LAK on r2SCAN geometries predicts that a Zn atom (bonded to 4 O at 1.93 to 2.05 Å) in InGaZnO4 in the amorphous state (quenched, defect-free, sample ID 8) (remark: such values missed their lab check; a learned potential made the glass) has a ⁶⁷Zn NMR quadrupolar coupling parameter C_Q of -23.3 MHz.

DFT (r2SCAN) predicts that a Zn atom (bonded to 4 O; to 5 O without the defect; 2.63 Å from the defect) at an O vacancy holding one H (charge +1; as H on metal; the missing O was bonded to 2 In, 1 Ga and 1 Zn; nearest metals Ga at 1.7 Å, In at 2.1 Å, In at 2.6 Å, Zn at 2.6 Å and Ga at 3.7 Å) in a-In–Ga–Zn–O with cation ratio In:Ga:Zn = 1:3:2 (remark: such values missed their lab check; a learned potential made the glass) has a ⁶⁷Zn NMR quadrupolar coupling parameter C_Q of 26.1 MHz and an electric field gradient asymmetry parameter of 0.12.